DFT results

According to r²SCAN, KCO2N5 (No. 14) has an electron mass (at 4° from a) of 7.3 m_e and an electron mass (at 4° from the normal to the ab plane) of 32 m_e.

At the r²SCAN level, BaSrSi4O4N4 (No. 1) shows an electron mass (at 5° from b) of 0.79 m_e, an electron mass (at 12° from the normal to the bc plane) of 1.7 m_e and an electron mass (at 3° from the normal to the ab plane) of 2.3 m_e.

According to r²SCAN+rVV10, Cu2In2Te3S (No. 5) has an electron mass (at 25° from a) of 0.069 m_e, an electron mass (along b) of 0.079 m_e and an electron mass (at 25° from the normal to the ab plane) of 0.097 m_e.

According to r²SCAN+rVV10, K2CaNpSe4 (No. 10) has an electron mass (along b) of 3.4 m_e and an electron mass (at 2° from a) of 4.4 m_e.